Within r2SCAN, A15 Nb3Si (Pm-3n) is found to have a real part ε_1 of the complex permittivity for 633 nm light of 2.1 and an imaginary permittivity ε″ at 633 nm of 25.